DFT results

Calculations on CsCl-type RuSi (space group Pm-3m) (r2SCAN structure) with PBEsol yield a Sharvin conductance per unit area through the (001) plane of 0.453 ×10¹⁵ S/m², a Sharvin conductance per unit area through the (110) plane of 0.449 ×10¹⁵ S/m² and a Sharvin conductance per unit area through the (111) plane of 0.453 ×10¹⁵ S/m². With r²SCAN, we obtain for TaNiB (space group Cmcm, #63) (after r2SCAN structural relaxation, unit cell with c < a < b) a Sharvin conductance per unit area through the (001) plane of 0.500 ×10¹⁵ S/m², a Sharvin conductance per unit area through the (100) plane of 0.562 ×10¹⁵ S/m², a Sharvin conductance per unit area through the (010) plane of 0.237 ×10¹⁵ S/m², a Sharvin conductance per unit area through the (110) plane of 0.552 ×10¹⁵ S/m², a Sharvin conductance per unit area through the (101) plane of 0.534 ×10¹⁵ S/m² and a Sharvin conductance per unit area through the (011) plane of 0.489 ×10¹⁵ S/m².